{"compound": "KTiON", "space_group": "Pbca, No. 61", "method": "DFT (r2SCAN)", "computed least direct gap [eV]": 2.72}
{"compound": "GaSi2As", "space_group": "Pmn2_1, No. 31", "method": "DFT (r2SCAN)", "shear modulus [GPa]": 57, "Young's modulus [GPa]": 139}
{"compound": "TiNbWPb", "space_group": "P4/nmm", "method": "DFT (r2SCAN)", "magnetic moment [μB per atom]": 0.00}
{"compound": "Cs2Hf4Ti3C14Te6Se6", "space_group": "P3, No. 143", "method": "r2SCAN+rVV10", "largest atomic moment [μB]": 0.45, "magnetisation [T]": 0.00, "size of the spin polarisation at Fermi level [%]": 0.00, "lead of parallel spins over the best other order [meV per magnetic atom]": -6}